Computed values

- one CH4 molecule on free-standing monolayer h-BN with a triangular 16-atom hole (ten B and six N) whose 12 rim atoms are replaced by O, at the physisorption energy minimum on the upper face of the relaxed, face-asymmetric defect: r²SCAN+rVV10 r_max(C–H) of the molecule 1.090 Å, largest shift in position of a sheet atom 0.09 Å, net spin magnetisation 0.00 μB